Simulation summary

We ran r2SCAN on Ti6Ge5 (Ibam) and found that its mean formation energy of a set of vacancies is 1.48 eV.
We ran r2SCAN on AlMnNi6 (P4/mmm, no. 123) and found that its mean formation energy of a set of vacancies is 1.83 eV.
We ran r2SCAN on B32 LiZn and found that its mean formation energy of a set of vacancies is 0.70 eV.
When Fe5Ga2Si (C2/m, no. 12) is calculated with r2SCAN, the mean formation energy of a set of vacancies is 0.52 eV.
We ran r2SCAN on CoFe3 (P4/mmm, no. 123) and found that its mean formation energy of a set of vacancies is 2.07 eV.
We ran r2SCAN on B20 FeGe and found that its mean formation energy of a set of vacancies is 0.69 eV.
When LaRh3Si2 (Imma, no. 74) is calculated with r2SCAN, the mean formation energy of a set of vacancies is 1.82 eV.
When Co7Fe3 (C2/m, no. 12) is calculated with r2SCAN+rVV10, the mean formation energy of a set of vacancies is 1.88 eV.
When Nb3Ge2 (P4/mbm) is calculated with r2SCAN, the mean formation energy of a set of vacancies is 1.26 eV.
When Ca3GaZn2 (C2/c, no. 15) is calculated with r2SCAN, the mean formation energy of a set of vacancies is 1.19 eV.
When Y2Re3Si5 (P4/mnc) is calculated with r2SCAN, the mean formation energy of a set of vacancies is 2.10 eV.
When Ge5Mn3 (P-4n2, no. 118) is calculated with r2SCAN, the mean formation energy of a set of vacancies is 0.69 eV.